With r2SCAN+rVV10, we obtain for Hg2(H2S)(SH) (space group P1) an interband ε2 (0.5 eV) of 0.00, an interband ε2 (0.75 eV) of 0.00, an interband ε2 (1 eV) of 0.00, an interband ε2 (1.25 eV) of 0.00, an interband ε2 (1.5 eV) of 0.00 and an interband ε2 (2 eV) of 1.3.
With r2SCAN, we obtain for tetragonal Nb$_4$GaB (space group P4/mcc, No. 124) an interband ε2 (0.5 eV) of 60, an interband ε2 (0.75 eV) of 38, an interband ε2 (1 eV) of 33, an interband ε2 (1.25 eV) of 39, an interband ε2 (1.5 eV) of 34 and an interband ε2 (2 eV) of 29.